Calculated properties

When Ti in place of one Si atom in the top plane of the Mo/Si-terminated tetragonal MoSi2(110) surface is calculated with BEEF-vdW on rescaled rev-vdW-DF2 geometries (remark: the same calculation in rev-vdW-DF2 missed its lab check on pure metals), the E_sub (Ti replacing Si, solid Ti and Si as references) is -0.39 eV and the segregation energy ΔE_seg referenced to a like site 4.5 Å beneath the surface (negative values favour this site) is -1.27 eV.
We ran RPBE at r²SCAN's lattice on a pair made of a C dopant on a Si site and a F dopant on an O site in alpha-quartz silicon dioxide (charge -1, C1 symmetry, local vibrational mode: the 3rd highest of 3, in a phonon gap) (remark: its lab check passed, but had no case like this) and found that its harmonic vibrational wavenumber is 882 1/cm.
We ran r²SCAN+rVV10 on polar o-HfO2 with 3.12% of the cations replaced by Ni and 1.56% of the O sites left vacant as compensation (no applied stress, Hf31NiO63 quasirandom supercell (one configuration), homogeneous reversal via polar-spacer layer interchange) and found that its average displacement of the anions with respect to the cations is 0.544 Å and its path-averaged Z* per anion is -1.95 e.
We ran harmonic transition-state theory on r²SCAN+rVV10//rev-vdW-DF2 on the reaction MoO(acac)2* → MoO(acac)* + acac* on Mo(321) (acac: acetylacetonate) (remark: the same calculation in rev-vdW-DF2 missed its lab check on barriers) and found that its log10(kf/s⁻¹) at 200 °C is 5.7, its log10(kf/s⁻¹) at 300 °C is 7.0, its log10(kf/s⁻¹) at 400 °C is 7.9 and its log₁₀(k_−1/s⁻¹), reverse step, per site with θ = 1 for each reacting adsorbate, T = 300 °C is -5.8.
We ran PBE0-D3(BJ)/SMD//B3LYP-D4 with 12 explicit outer waters on the aqueous equilibrium [Ta(C2H3O2)(OH)4(H2O)] ⇌ [Ta(C2H3O2)(OH)5]⁻ + H⁺ (ligand, in any protonation state: acetate) (remark: the same calculation in ωB97M-V/SMD missed its lab check; the method's mean absolute error on like measurements is 2.2 log units) and found that its negative base-10 logarithm of the acid dissociation constant at 25 °C is 4.6.
When a Sr dopant on an Al site in α-aluminum oxide [R-3c] (charge state -1, off-center Sr, free-carrier scattering neglected, defect concentration 1×10²⁰ cm⁻³, directionally averaged) is calculated with HSE06 (partly with r²SCAN force constants) + T-matrix and Boltzmann transport (remark: the same calculation in r2SCAN missed its lab check on dopants that give free carriers), the phonon thermal conductivity at 300 K with the defect's mass mismatch but unchanged force constants is 30.9 W/mK.
We ran transition-state theory on PBEsol on a lone Cu adatom on the Ag-alloyed Ru(0001) surface, with Ag in 25% of top-layer sites (remark: not checked against measurements; the added element's arrangement is assumed) and found that its adatom hop rate per path along the easy diffusion direction at 25 °C is 14000 s⁻¹, its adatom hop rate per path along the easy diffusion direction at 100 °C is 630000 s⁻¹, its adatom hop rate per path along the easy diffusion direction at 250 °C is 4.7e+07 s⁻¹ and its adatom hop rate per path along the easy diffusion direction at 400 °C is 5.2e+08 s⁻¹.
We ran r²SCAN on a Zn atom (bonded to 5 O at 2.00 to 2.12 Å) in amorphous In-Zn-O with In:Zn = 1:2 (pristine structure from quench run 2) (remark: such values missed their lab check; a learned potential made the glass) and found that its QCC C_Q for Zn-67 is -7.3 MHz and its quadrupolar asymmetry is 0.86.
When the gas-phase ion-pair formation e⁻ + BaMe → Ba⁺ + CH3⁻ + e⁻ is calculated with r²SCAN-D4//ωB97X-D3(BJ) (remark: not checked against measurements), the thermochemical reaction threshold ΔE(0 K) is 7.09 eV.
We ran r²SCAN on B diffusing interstitially in rocksalt zirconium mononitride [Fm-3m] (path: the lowest for long-range travel) (remark: a rival form or path lies close; not checked against measurements) and found that its volume of migration, defined as +∂Em/∂p is -0.4 Å³, its dE_m/dε for in-plane biaxial strain, (001) plane (ε > 0 in tension, min. over orientations) is -55 meV/%, its dE_m/dε for in-plane biaxial strain, (001) plane (ε > 0 in tension, max. over orientations) is 143 meV/%, its lower limit over orientations of the slope of hopping barrier versus tensile strain, uniaxial loading along [100] is -104 meV/% and its upper limit over orientations of the slope of hopping barrier versus tensile strain, uniaxial loading along [100] is 59 meV/%.
We ran r²SCAN on A15 Mo3Ga [Pm-3n] (after r2SCAN structural relaxation) and found that its average Fermi velocity is 5.11 ×10⁵ m/s.
When IrHF5(a) → IrF5(a) + H(a) on IrAl(110)-Al/Ir is calculated with RPBE//rev-vdW-DF2 (remark: this method puts whole depositions too far uphill), the reaction energy for separately adsorbed reactants and products is -0.96 eV.
When one H2 molecule in glassy ZrO2 (at the bottleneck of one simulation cell, centered 1.32 Å from the nearest atom of the unperturbed glass, shortest guest–host contact H···O 1.65 Å) is calculated with PBE0-D3(BJ) on r²SCAN+rVV10 geometries (remark: not checked against measurements; a learned potential made the glass; bonds of the glass change; for the intact gas, which may also react with the glass; the gas reacts beyond the saddle; a lower path may be missing), the Ea for permeation (highest transition state on the easiest route through the glass vs. the free gas) is 2.23 eV and the diffusion activation energy ED (maximum along the most favourable pathway through the glass, measured from the most stable site) is 2.21 eV.
When reacted AlMe3 (split into C2H6Al (on Ge) and CH3 (on Si)) on Si0.5Ge0.5(100)-(2×1) slab whose dimer atoms each carry one H (coverage = 0.82/nm2) is calculated with r²SCAN on r²SCAN+rVV10 geometries (remark: one random arrangement of the alloy; other products may be lower), the adsorbate-induced vacuum level shift relative to the adsorbate-free surface is -0.17 eV.
In experiments on Ni2Si (Pnma), the work function is 4.94 eV. We ran optB88-vdW//rev-vdW-DF2 on the (101) surface of dinickel silicide [Pnma] (outer planes as cut: Si/Ni/Ni/Si at depths of 0.0/0.3/1.1/1.4 Å, axes: 5.0 × 3.7 × 7.0 Å) (remark: not checked against measurements) and found that its E_vac − EF is 4.68 eV.
We ran ωB97M-V/SMD//B3LYP-D4 on the rupture of the Si–N linkage upon NH2O⁻ attack on Si(NHSiH3)3–NH2 (a molecular model of silicon nitride) in aqueous media (explicit solvation by 3 further H2O, 1 mol dm⁻³ etchant, by an associative mechanism) (remark: this method missed its lab check; a lower path may exist; ωB97M-V's Si-N barriers are far below those from measured etch rates) and found that its in vacuo electronic energy contribution to the free energy of activation at 25 °C is -46.2 kJ mol⁻¹, its continuum solvation correction ΔΔG_solv to the free-energy barrier at 25 °C is 34.6 kJ mol⁻¹, its zero-point energy contribution to the Gibbs free energy of activation at 25 °C is 16.0 kJ mol⁻¹, its finite-temperature enthalpy correction to the Gibbs free energy barrier (without ZPVE) at 25 °C is -3.4 kJ mol⁻¹ and its entropic barrier −TΔS‡ at 25 °C is 64.2 kJ mol⁻¹.